According to HSE, a neutral Hf-on-Ti antisite (14-fold site) in HfTi4N in P-1 (36-atom cell) has a density of states N(E) averaged over approximately EF ± 0.4 eV of 0.497 states/eV per atom. According to LDA, YbPt2 in Fd-3m has a density of states N(E) averaged over approximately EF ± 0.4 eV of 3.924 states/eV per atom. According to GGA-PBEsol, an indium substitutional on gold (In_Au) (4-fold site) in Sr2Au3Al4Sb in P-4m2 (1 in 12) has a density of states N(E) averaged over approximately EF ± 0.4 eV of 0.402 states/eV per atom. At the LDA level, Sn5Ge4Si in C2 shows a density of states N(E) averaged over approximately EF ± 0.4 eV of 0.077 states/eV per atom. At the LDA level, neutral carbon on the silicon site (C_Si) (site 2 of 6) in SnSi6C in P3m1 (32-atom cell) (remark: doubtful: the k-mesh, or the interpolation on it, may be too coarse) shows a density of states N(E) averaged over approximately EF ± 0.4 eV of 0.175 states/eV per atom. According to r2SCAN+D3(BJ), Sr6Cu5AgZn6 in P-6 has a density of states N(E) averaged over approximately EF ± 0.4 eV of 0.559 states/eV per atom. At the GGA-PBEsol level, a nitrogen substitutional on oxygen (N_O) (4-fold site) in Ti3O4 in I4/mmm (1 in 20) shows a density of states N(E) averaged over approximately EF ± 0.4 eV of 0.333 states/eV per atom. According to TASK, Pb substituting for Si in Sr5Ge2Si in I4/mcm (1 in 4) has a density of states N(E) averaged over approximately EF ± 0.4 eV of 0.221 states/eV per atom. According to MGGAC, neutral lanthanum on the yttrium site (La_Y) in LaY2Ga6 in P-31m (27-atom cell) has a density of states N(E) averaged over approximately EF ± 0.4 eV of 0.397 states/eV per atom. According to LDA, Hf3Ti3Ge2Si in P31m has a density of states N(E) averaged over approximately EF ± 0.4 eV of 0.675 states/eV per atom. According to vdW-DF2, Tl substituting for Al (4-fold site) in Sr2Ag4ZnAl3 in P-4m2 (1 in 12) has a density of states N(E) averaged over approximately EF ± 0.4 eV of 0.548 states/eV per atom. At the HSE level, MgSc2Pd3 in P4/mmm shows a density of states N(E) averaged over approximately EF ± 0.4 eV of 0.419 states/eV per atom. At the GGA-PBEsol level, a ruthenium substitutional on rhodium (Ru_Rh) in RhCo4 in P-6m2 (16.7% Ru) shows a density of states N(E) averaged over approximately EF ± 0.4 eV of 1.140 states/eV per atom, a DOS spin polarization near EF of -23.66 %, a total spin magnetic moment of the cell of 39.91 μ_B and a largest atomic spin magnetic moment of 1.733 μ_B. According to optB86b-vdW, HfGe2 in C2/c has a density of states N(E) averaged over approximately EF ± 0.4 eV of 0.291 states/eV per atom. According to r2SCAN+rVV10, C substituting for B in LaMn2BSi2 in P4/mmm (1 in 4) has a density of states N(E) averaged over approximately EF ± 0.4 eV of 0.409 states/eV per atom, a DOS spin polarization near EF of -19.52 %, a total spin magnetic moment of the cell of 21.08 μ_B and a largest atomic spin magnetic moment of 2.803 μ_B. According to optB86b-vdW, ZrTa2MoS8 in Pmm2 (remark: doubtful: a missing or small moment may come from starting with too little spin, or none) has a density of states N(E) averaged over approximately EF ± 0.4 eV of 0.515 states/eV per atom and a largest atomic spin magnetic moment of 0.000 μ_B. At the HSE level, neutral indium on the magnesium site (In_Mg) in MgRh2In in P4/mmm (32-atom cell) shows a density of states N(E) averaged over approximately EF ± 0.4 eV of 0.251 states/eV per atom. According to GGA-PBEsol, a neutral C interstitial in GeSi7C2 in R3m (30-atom cell) has a density of states N(E) averaged over approximately EF ± 0.4 eV of 0.149 states/eV per atom. At the GGA-PBEsol level, an aluminum substitutional on zinc (Al_Zn) in Ba2ZnSi3 in Fmmm (1 in 4) shows a density of states N(E) averaged over approximately EF ± 0.4 eV of 0.442 states/eV per atom. At the vdW-DF-cx level, RuI3 in P63/mcm (remark: doubtful: the cell's symmetry or starting geometry may have kept it from a lower structure) shows a density of states N(E) averaged over approximately EF ± 0.4 eV of 0.921 states/eV per atom. At the r²SCAN level, HfPtGe in P31m (remark: doubtful: the cell's symmetry or starting geometry may have kept it from a lower structure) shows a density of states N(E) averaged over approximately EF ± 0.4 eV of 0.362 states/eV per atom. According to HISS, a neutral vacant scandium site (Va_Sc) (next to 10 Sc and 2 Y) in YSc7 in Fm-3m (32-atom cell) has a density of states N(E) averaged over approximately EF ± 0.4 eV of 1.364 states/eV per atom. According to r2SCAN+rVV10, a zinc substitutional on chromium (Zn_Cr) in B1 CrN (1 in 16) (remark: not the ground state) has a density of states N(E) averaged over approximately EF ± 0.4 eV of 0.499 states/eV per atom, a DOS spin polarization near EF of 87.74 %, a total spin magnetic moment of the cell of 43.48 μ_B and a largest atomic spin magnetic moment of 2.613 μ_B. At the r²SCAN level, a neutral vacant sulfur site (Va_S) in HfZrCS in R3m (28-atom cell) shows a density of states N(E) averaged over approximately EF ± 0.4 eV of 0.219 states/eV per atom. According to AM05, a neutral vacant antimony site (Va_Sb) in filled skutterudite BaFe4Sb12 (34-atom cell) has a density of states N(E) averaged over approximately EF ± 0.4 eV of 0.804 states/eV per atom, a DOS spin polarization near EF of -23.62 %, a total spin magnetic moment of the cell of 3.732 μ_B and a largest atomic spin magnetic moment of 1.799 μ_B. According to r2SCAN+D3(BJ)-ATM, neutral interstitial hydrogen (H_i) in LuLaO2 in R-3m (28-atom cell) has a density of states N(E) averaged over approximately EF ± 0.4 eV of 0.222 states/eV per atom. According to LDA, In substituting for Ge in FeGe2 in I4/mcm (1 in 16) has a density of states N(E) averaged over approximately EF ± 0.4 eV of 0.603 states/eV per atom, a DOS spin polarization near EF of -27.72 % and a largest atomic spin magnetic moment of 1.267 μ_B. At the optPBE-vdW level, Ba2AuIn4Ge3 in C222 shows a density of states N(E) averaged over approximately EF ± 0.4 eV of 0.409 states/eV per atom. At the HSE level, neutral tin on the lanthanum site (Sn_La) (next to 1 P, 2 Sn and 3 Te) in La4SnPTe2 in P2/m (32-atom cell) shows a density of states N(E) averaged over approximately EF ± 0.4 eV of 0.254 states/eV per atom. According to r2SCAN+D3(BJ)+SOC, Ca4PdAu2Ag in R-3m has a density of states N(E) averaged over approximately EF ± 0.4 eV of 0.528 states/eV per atom. According to r²SCAN, a magnesium substitutional on palladium (Mg_Pd) (next to 5 Pd and 5 Ti) in Ti3Pd5 in P4/mmm (1 in 20) has a density of states N(E) averaged over approximately EF ± 0.4 eV of 0.698 states/eV per atom. According to r²SCAN, an aluminum substitutional on gallium (Al_Ga) (next to 3 P) in Ga3B2P3Sb2 in R3m (16.7% Al) has a density of states N(E) averaged over approximately EF ± 0.4 eV of 0.114 states/eV per atom.